formula; system; method; remark; log10 of the net turnover frequency in s⁻¹ at 250 °C, neglecting competing reactions; log10 of the net turnover frequency in s⁻¹ at 400 °C, neglecting competing reactions; log10 of the net turnover frequency in s⁻¹ at 550 °C, neglecting competing reactions
a-SiO2 with an OH site density of 4.1 sites/nm²; "reaction O-H* + MoO2Cl2 → O-MoO2Cl* + HCl at a full inhibitor layer of pivalic acid (bound by tBuCOOH + OH* → C5H9O2* + H2O; 2.8 per nm²), less one molecule per cell,, 1.45 nm² cell, gas at 10 Pa"; transition-state theory on r2SCAN+rVV10; "not checked against measurements; one patch of a glass that a learned potential made; the slab has a lower form; with estimated vibrations"; -1.0; -1.1; -1.0